Calculated properties

Rb₃Se₃TeV (#160) by r2SCAN+rVV10 → nearest neighbours (V–Se) 2.27 Å, nearest neighbours (V–Te) 2.57 Å, nearest neighbours (Rb–Se) 3.40 Å
Ca2MgWN4 (Pmn21) by DFT (r2SCAN) → quadrupole coupling size (Mg) 2.95 MHz, highest NQR line (Mg) 0.793 MHz, field gradient Vzz (W) 18.0 ×10²¹ V/m², field gradient's asymmetry (W) 0.51
Ba-Ca-Pt-Sn compound Ba₂CaPt₄Sn₃ (#115) by DFT (r2SCAN) → electrons per atom (filled shells, Ba 5p) 6.0, band centre from the Fermi level (filled shells, Ba 5p) -13.61 eV, electrons per atom (filled shells, Pt 5d) 9.3, band centre from the Fermi level (filled shells, Pt 5d) -3.09 eV, electrons per atom (filled shells, Sn 5s) 1.6, band centre from the Fermi level (filled shells, Sn 5s) -7.58 eV
Mg3PdPt (Cmcm) by DFT (r2SCAN) → plasma frequency 6.20 eV, rms Fermi velocity 9.04 ×10⁵ m/s, resistivity times mean free path 12.0 ×10⁻¹⁶ Ω m², lowest plasma frequency 5.27 eV, highest plasma frequency 6.66 eV, resistivity times mean free path along best axis 9.95 ×10⁻¹⁶ Ω m²
LiCe2In3 (P63/mmc) by DFT (r2SCAN) → electrons per atom (filled shells, Ce 5d) 2.2, band centre from the Fermi level (filled shells, Ce 5d) -1.52 eV, electrons per atom (filled shells, Ce 4f) 1.1, band centre from the Fermi level (filled shells, Ce 4f) -0.41 eV, electrons per atom (filled shells, In 5s) 1.1, band centre from the Fermi level (filled shells, In 5s) -5.43 eV
RhRuO₄ (rhodium ruthenium oxide) (#109) by DFT (r2SCAN) → resistivity times mean free path along worst axis 32.7 ×10⁻¹⁶ Ω m²
CaPd6Bi6 (Immm) by DFT (r2SCAN) → reflectance (450 nm) 55 %, reflectance (550 nm) 64 %, reflectance (633 nm) 64 %, reflectance (650 nm) 63 %
F₂H₆MnN₂ (#12) by r2SCAN+U+rVV10 → distance to the next valence band of its spin 0.96 eV
NaTlCd2Cl6 (C2/c) by r2SCAN+rVV10 → electrons per atom (filled shells, Tl 6s) 1.9, band centre from the valence band top (filled shells, Tl 6s) -2.70 eV, electrons per atom (filled shells, Tl 6p) 0.8, electrons per atom (filled shells, Cd 4d) 10, band centre from the valence band top (filled shells, Cd 4d) -6.83 eV, electrons per atom (filled shells, Cl 3p) 5.7
Ba-Au-Zn-Sn compound Ba₂Au₆ZnSn (#12) by DFT (r2SCAN) → electrons per atom (filled shells, Sn 5s) 1.6, band centre from the Fermi level (filled shells, Sn 5s) -7.77 eV, electrons per atom (filled shells, Sn 5p) 3.3, band centre from the Fermi level (filled shells, Sn 5p) -3.26 eV
B2 PtSc (#221) by DFT (r2SCAN) → shear modulus 43.1 GPa, Young's modulus 118 GPa, Poisson ratio 0.37, density 11.2 g/cm³, hydrostatic bulk modulus 151 GPa, universal anisotropy index 0.33
C₈H₂₀Br₂CoN₄O₄ (#14) by hybrid DFT (HSE06) → calculated least direct gap 4.07 eV